Computed values

[LAK on r2SCAN geometries] am-InGaZnO₄, O atom (bonded to 2 In, 1 Ga and 1 Zn; 3.11 Å from the defect) at an O vacancy (charge 0; the missing O was bonded to 3 In and 1 Ga; nearest metals Ga at 1.8 Å, In at 2.0 Å, In at 2.3 Å, In at 2.6 Å and Ga at 3.6 Å) (remark: such values missed their lab check; a learned potential made the glass; it may ionize in a larger cell): quadrupole coupling C_Q of ¹⁷O = -0.92 MHz